DFT results

DFT-PBEsol run on LaPdSn2 in Cmcm, (001) surface, 9.3 Å film finished: N(E) within ~0.2 eV of EF = 0.570 states/eV per atom
DFT-PBEsol run on Ti4SnC2P in P-6m2, (11-20) surface, 4.7 Å film finished: N(E) within ~0.2 eV of EF = 0.682 states/eV per atom